DFT results

AlAs in C2/m; PBEsol; highest zone-center phonon frequency of the computed cell 393.6 1/cm
Cd3Hg3S3Te2Se in P31m; PET-OMAD-S+D3(BJ) (machine-learned potential); highest zone-center phonon frequency of the computed cell 269.9 1/cm; mixing energy relative to CdHgSSe and CdHgSTe in the P3m1 structure -1.476 meV/atom
zinc-blende CdS in F-43m; PBEsol; highest zone-center phonon frequency of the computed cell 285.7 1/cm
Hg4Te3Se in P-43m; SevenNet-l3i5 (machine-learned potential); highest zone-center phonon frequency of the computed cell 138.3 1/cm; mixing energy relative to HgTe and HgSe in the F-43m structure 11.76 meV/atom